Computed values

ordered AuBr0.5I0.5 (space group P42cm, no. 101), 2D sheet, 1 layer by rVV10 (remark: doubtful) => electron affinity 3.3 eV
alpha-cristobalite BeF2 (space group P41212), (001) surface, 5.0 Å film by HSE06 => electron affinity 1.8 eV
TaTlRa2O6 (110) (space group Fm-3m, no. 225), 6.0 Å film by HSE06 => electron affinity 4.4 eV
ReLaK2N4 (100) (space group I-4, no. 82), 15.2 Å film by PBEsol => electron affinity 1.7 eV
AuScBaSe3 (010) (space group P21/m, no. 11), 10.2 Å film by r2SCAN => electron affinity 3.8 eV
ZrCaO3 (10-11) (space group R-3, no. 148), 9.2 Å film by HSE12s => electron affinity 1.2 eV
PbCs2Cl2At2 (100) (space group I4/mmm, no. 139), 14.1 Å film by HSE06 => electron affinity 2.5 eV
AlNiS2 (110) (space group I-42d, no. 122), 7.3 Å film by mBEEF => electron affinity 4.9 eV
Mn2TiO6 (10-10) (space group P-31m, no. 162), 12.4 Å film by HSE06 (remark: not the ground state) => electron affinity 5.2 eV
MgCdS2 (space group Pna21), (010) surface, 12.2 Å film by TPSS => electron affinity 3.6 eV
CrNa2KO4 (100) (space group I-42m, no. 121), 8.6 Å film by HISS => electron affinity 3.4 eV
Cd2OSe (space group Cmc21), (100) surface, 7.5 Å film by HSE06 => electron affinity 4.3 eV
CsLiTeCl6 (space group P312), (11-20) surface, 6.6 Å film by r2SCAN => electron affinity 4.9 eV
BeGeN2 (010) (space group Pna21, no. 33), 14.8 Å film by r²SCAN+rVV10 => electron affinity 3.3 eV
Pb5SnS6 (space group C2/m), (010) surface, 12.5 Å film by LDA => electron affinity 3.7 eV
Pt3Ba (11-20) (space group R-3m, no. 166), 4.5 Å film by HSEsol+SOC (remark: doubtful) => electron affinity 4.4 eV